potassium copper sulfide K₃CuS₂ in R-3c, #167 by r2SCAN+rVV10 => rms displacement along one axis at 0 K (K) 0.067 Å, rms displacement along one axis at 0 K (Cu) 0.054 Å, rms displacement along one axis at 0 K (S) 0.063 Å
YbAgO2 in R-3m by r²SCAN => rms displacement along one axis at 0 K (Ag) 0.048 Å, rms displacement along one axis at 0 K (Yb) 0.031 Å, rms displacement along one axis at 0 K (O) 0.054 Å
calcium scandium rhodium oxide Ca₃ScRhO₆ in R-3c, #167 by r²SCAN => rms displacement along one axis at 0 K (Ca) 0.047 Å, rms displacement along one axis at 0 K (Sc) 0.039 Å, rms displacement along one axis at 0 K (Rh) 0.029 Å, rms displacement along one axis at 0 K (O) 0.057 Å
scandium carbide Sc₂C in P-3m1, #164 by r²SCAN => rms displacement along one axis at 0 K (Sc) 0.044 Å, rms displacement along one axis at 0 K (C) 0.059 Å
KIn₃Cr₂O₁₄H₆ in R-3m, #166 by r²SCAN => rms displacement along one axis at 0 K (K) 0.068 Å, rms displacement along one axis at 0 K (In) 0.037 Å, rms displacement along one axis at 0 K (Cr) 0.043 Å, rms displacement along one axis at 0 K (O) 0.066 Å, rms displacement along one axis at 0 K (H) 0.140 Å
NiSiF₆ in R-3, #148 by r2SCAN+U => rms displacement along one axis at 0 K (Ni) 0.040 Å, rms displacement along one axis at 0 K (Si) 0.041 Å, rms displacement along one axis at 0 K (F) 0.058 Å
CuTb₃SiS₇ in P6₃, #173 by r²SCAN => rms displacement along one axis at 0 K (Tb) 0.035 Å, rms displacement along one axis at 0 K (Cu) 0.048 Å, rms displacement along one axis at 0 K (Si) 0.046 Å, rms displacement along one axis at 0 K (S) 0.050 Å
skutterudite IrP₃ in Im-3, #204 by r²SCAN => rms displacement along one axis at 0 K (Ir) 0.024 Å, rms displacement along one axis at 0 K (P) 0.041 Å
magnesium zinc oxide MgZn₃O₄ in Pmn2₁, #31 by r²SCAN => rms displacement along one axis at 0 K (Mg) 0.050 Å, rms displacement along one axis at 0 K (Zn) 0.043 Å, rms displacement along one axis at 0 K (O) 0.054 Å
BiRuSe in P21/c by r²SCAN => rms displacement along one axis at 0 K (Bi) 0.029 Å, rms displacement along one axis at 0 K (Ru) 0.031 Å, rms displacement along one axis at 0 K (Se) 0.036 Å
potassium lithium bismuth oxide KLi₆BiO₆ in R-3m, #166 by r²SCAN => rms displacement along one axis at 0 K (K) 0.064 Å, rms displacement along one axis at 0 K (Li) 0.077 Å, rms displacement along one axis at 0 K (Bi) 0.027 Å, rms displacement along one axis at 0 K (O) 0.057 Å
NiGeO3 in R-3 by r2SCAN+U => rms displacement along one axis at 0 K (Ni) 0.038 Å, rms displacement along one axis at 0 K (Ge) 0.032 Å, rms displacement along one axis at 0 K (O) 0.049 Å
manganese scandium oxide MnSc₂O₄ in Fd-3m, #227 by r2SCAN+U => rms displacement along one axis at 0 K (Mn) 0.043 Å, rms displacement along one axis at 0 K (Sc) 0.041 Å, rms displacement along one axis at 0 K (O) 0.053 Å
Fe₂Al₉ intermetallic in P2₁/c, #14 by r²SCAN => rms displacement along one axis at 0 K (Fe) 0.038 Å, rms displacement along one axis at 0 K (Al) 0.056 Å
KBC4N4 in I41/a by r²SCAN => rms displacement along one axis at 0 K (K) 0.072 Å, rms displacement along one axis at 0 K (B) 0.068 Å, rms displacement along one axis at 0 K (C) 0.075 Å, rms displacement along one axis at 0 K (N) 0.090 Å
Fe2MnSi in Fm-3m by r²SCAN => rms displacement along one axis at 0 K (Fe) 0.037 Å, rms displacement along one axis at 0 K (Mn) 0.036 Å, rms displacement along one axis at 0 K (Si) 0.045 Å
eta-Nb3Fe3N in Fd-3m by r²SCAN => rms displacement along one axis at 0 K (Nb) 0.034 Å, rms displacement along one axis at 0 K (Fe) 0.039 Å, rms displacement along one axis at 0 K (N) 0.050 Å
RbMn2Cl5 in Cmcm by r2SCAN+U+rVV10 => rms displacement along one axis at 0 K (Rb) 0.055 Å, rms displacement along one axis at 0 K (Mn) 0.053 Å, rms displacement along one axis at 0 K (Cl) 0.062 Å
YAG (Al₅Y₃O₁₂) in Ia-3d, #230 by r²SCAN => rms displacement along one axis at 0 K (Y) 0.034 Å, rms displacement along one axis at 0 K (Al) 0.042 Å, rms displacement along one axis at 0 K (O) 0.051 Å
barium hafnium zirconium oxide Ba₃HfZr₂O₉ in P-3m1, #164 by r²SCAN => rms displacement along one axis at 0 K (Ba) 0.037 Å, rms displacement along one axis at 0 K (Hf) 0.026 Å, rms displacement along one axis at 0 K (Zr) 0.031 Å, rms displacement along one axis at 0 K (O) 0.063 Å
YAl3N4 in Cm by r²SCAN => rms displacement along one axis at 0 K (Y) 0.035 Å, rms displacement along one axis at 0 K (Al) 0.044 Å, rms displacement along one axis at 0 K (N) 0.051 Å
strontium bismuth iron oxide Sr₂BiFeO₆ in P2₁/c, #14 by r2SCAN+U => rms displacement along one axis at 0 K (Sr) 0.041 Å, rms displacement along one axis at 0 K (Bi) 0.026 Å, rms displacement along one axis at 0 K (Fe) 0.038 Å, rms displacement along one axis at 0 K (O) 0.061 Å
MgAgAs-type NiErSb by r²SCAN => rms displacement along one axis at 0 K (Er) 0.031 Å, rms displacement along one axis at 0 K (Ni) 0.043 Å, rms displacement along one axis at 0 K (Sb) 0.033 Å
sodium lithium iron oxide Na₂Li₃FeO₄ in Pnnm, #58 by r2SCAN+U => rms displacement along one axis at 0 K (Na) 0.068 Å, rms displacement along one axis at 0 K (Li) 0.079 Å, rms displacement along one axis at 0 K (Fe) 0.040 Å, rms displacement along one axis at 0 K (O) 0.060 Å